DFT results

r2SCAN gives orthorhombic FeIrMg (Imma) a bulk modulus of 149 GPa.
r2SCAN+rVV10 gives NdMgAsO (P4/nmm) a bulk modulus of 74 GPa.
r2SCAN+rVV10 gives RbZnCl3 (Cmc21) a bulk modulus of 15 GPa.
r2SCAN predicts that cubic BaKP (F4̄3m) has a bulk modulus of 26 GPa.
r2SCAN+U predicts that monoclinic Co₂LiO₄ (C2/c) has a bulk modulus of 162 GPa.
r2SCAN+rVV10 predicts that orthorhombic ScTe₂ (Immm) has a bulk modulus of 55 GPa.
r2SCAN+rVV10 gives La4AsTe3 (Cmmm) a bulk modulus of 62 GPa.
r2SCAN gives rhombohedral CoGa₂Mn₃V₂ (R3m) a bulk modulus of 113 GPa.
r2SCAN+rVV10 predicts that monoclinic BiInTe (P2₁/m) has a bulk modulus of 25 GPa.
r2SCAN gives η2-AlCu a bulk modulus of 127 GPa.
r2SCAN predicts that tetragonal NiRh (P4/mmm) has a bulk modulus of 229 GPa.
r2SCAN gives orthorhombic CaLu₂O₄ (Pnma) a bulk modulus of 127 GPa.
r2SCAN gives monoclinic Cr₃RbS₅ (C2/m) a bulk modulus of 59 GPa.
r2SCAN predicts that orthorhombic As₂PtRb₂ (Cmcm) has a bulk modulus of 21 GPa.
r2SCAN+rVV10 predicts that rhombohedral Ac₂Ge₂Te (R3̄m) has a bulk modulus of 58 GPa.
r2SCAN+U predicts that monoclinic NiO₆P₂ (C2/c) has a bulk modulus of 77 GPa.